1. TiZrCN (R3m, rhombohedral), in the unit cell of HfZrCN: PBEsol basal-plane ρλ 10.26 10⁻¹⁶ Ω m², ρ0λ along c 10.07 10⁻¹⁶ Ω m²
2. Mg6Te5S (P31m, trigonal): PET-OMat-S (machine-learned potential) Voigt–Reuss–Hill shear modulus 12.98 GPa, VRH Young's modulus 34.80 GPa, maximum zone-centre vibrational frequency of the computational cell 304.5 1/cm, alloy formation enthalpy from the P63mc parent compounds MgTe and MgS 14.32 meV/atom, ν_VRH 0.340, longitudinal wave speed cL in a polycrystal 3.916 km/s
3. Ru2CuAl3 (Cmmm, orthorhombic), at 2.5 gigapascals: LDA density of electronic states g(E) within roughly 0.2 eV on either side of the Fermi level 0.319 states/eV per atom
4. ZrRh2Cu (Fm-3m, cubic), in the unit cell of NbRh2Cu: HSE06 density of electronic states g(E) within roughly 0.2 eV on either side of the Fermi level 0.486 states/eV per atom, mean magnitude of the group velocity on the Fermi surface 5.074 10⁵ m/s
5. CuTlSe2 (P-4m2, tetragonal): LDA lowest zone-center optical phonon frequency (negative if imaginary) 44.57 1/cm
6. SnGe7As8Se8 (P2): rVV10 (remark: doubtful) orientationally averaged effective hole mass (harmonic average) 0.830 m_0
7. AgCuCdPbSe4 (I-4, tetragonal): PBEsol (remark: without LO-TO splitting) ω_max(Γ) 199 1/cm
8. InSc (P4/mmm, tetragonal): optPBE-vdW (remark: doubtful) mean magnitude of the group velocity on the Fermi surface 2.866 10⁵ m/s
9. Mg2NiCu3 (R-3m, rhombohedral), in the unit cell of Mg2IrCu3: r2SCAN density of electronic states g(E) within roughly 0.2 eV on either side of the Fermi level 0.316 states/eV per atom, unscreened plasma energy averaged over polarisation directions 4.959 eV, bare in-plane plasma frequency ωp,ab 5.596 eV, Drude plasma frequency for light polarized along c 3.338 eV, ρ × λ (directional average) 14.21 10⁻¹⁶ Ω m², basal-plane ρλ 11.53 10⁻¹⁶ Ω m²
10. BeZn4SeTe4 (Imm2, orthorhombic), (100) plane strained biaxially by +0.5%: r2SCAN cell parameter a 4.183 Å, unit cell dimension b 4.217 Å, unit-cell edge length c 29.85 Å, crystallographic density Dx 5.423 g/cc, mean distance to the closest neighbouring atom 2.550 Å, shortest Zn–X distance (X in the first shell) 2.499 Å
11. Ag2HgSiS2Se2 (Fmm2, orthorhombic): PET-OMAD-S (machine-learned potential) E_f -0.29 eV/atom
12. ZrNb2C (Cmmm, orthorhombic): HSE06 (remark: doubtful: it includes the strain energy of another functional's geometry) E_f -0.50 eV/atom
13. dehydroxylated pyrophyllite (Al2Si4O11): sX-LDA theoretical minimum vertical band gap 5.787 eV
14. CdZn4SSe4 (R3m): r2SCAN E_f -0.83 eV/atom
15. MgTiF6 (Fm-3m, cubic): PBEsol (remark: doubtful) orientationally averaged effective hole mass (harmonic average) 3.101 m_0
16. Al2B (P-3m1, trigonal), in the unit cell of Al2C: rVV10 (remark: without LO-TO splitting) ω_max(Γ) 620 1/cm